[DFT-LDA] ordered Ge0.7Si0.3 [Cm], V_Ge^{0} (site 6 of 7), 30-atom cell, Si-rich (remark: doubtful: it includes the strain energy of another functional's geometry): defect formation energy = 2.7 eV
[DFT (PBE)] HfSn2S4Se2, neutral Se-on-S antisite (site 3 of 4) in a sheet, 27-atom cell, from the pure elements: defect formation energy = 0.2 eV
[SevenNet-l3i5 (machine-learned potential)] ordered Sn0.5Si0.5O2 [P2_1], V_O^{0} (site 2 of 4), 24-atom cell, from the pure elements: defect formation energy = 3.7 eV
[PBE+D3(BJ)] BiSbS3 [Cm], V_S^{0} (next to 2 Sb), 30-atom cell, from the pure elements: defect formation energy = 1.6 eV
[SevenNet-0 (machine-learned potential)] Ti4CN3 [R-3m], neutral Ti vacancy (next to 3 C and 3 N), 32-atom cell, from the pure elements: defect formation energy = 5.1 eV
[r2SCAN meta-GGA] tantalum tungsten nitride TaW2N3 [R32], V_Ta^{0}, 24-atom cell, from the pure elements: defect formation energy = -0.5 eV
[rev-vdW-DF2] BN [Fmm2], V_B^{0}, under +0.75% of biaxial strain in the (010) plane, 24-atom cell, B-rich: defect formation energy = 9.9 eV
[MACE-MPA-0 (machine-learned potential)] spinel Mg2GeO4, V_O^{0}, 28-atom cell, from the pure elements: defect formation energy = 5.0 eV
[r2SCAN meta-GGA] Li4Na2HgPb [P4/mmm], neutral Li-on-Hg antisite, 32-atom cell, from the pure elements: defect formation energy = 1.0 eV
[DFT (PBEsol)] ordered KBr0.75Cl0.25 [Im-3m], K_i^{0}, 32-atom cell, from the pure elements: defect formation energy = 2.7 eV
[optB88-vdW] WCu intermetallic [P4/mmm], Cu_W^{0}, under -3% of biaxial strain in the (001) plane, 32-atom cell, W-rich (remark: doubtful: it includes the strain energy of another functional's geometry): defect formation energy = -0.8 eV
[RPBE+D3] ordered AlTe0.5Se0.5 [R3m], V_Al^{0} (next to 1 Al and 3 Te), 28-atom cell, from the pure elements (remark: doubtful: it includes the strain energy of another functional's geometry): defect formation energy = 1.8 eV
[DFT (PBE)] wurtzite CdTe [P63mc], neutral Te-on-Cd antisite, 36-atom cell, Te-rich: defect formation energy = 1.3 eV
[PET-OMat-S+D3(BJ) (machine-learned potential)] zinc-blende InSb [F-43m], V_In^{0}, 32-atom cell, Sb-rich: defect formation energy = 1.9 eV
[DFT (PBEsol)] GeSi4C [P3m1], V_C^{0}, 24-atom cell, from the pure elements: defect formation energy = -1.2 eV
[MACE-MPA-0 (machine-learned potential)] CdZnS2 [Pm], neutral Cd vacancy (site 3 of 3), 24-atom cell, from the pure elements: defect formation energy = 3.1 eV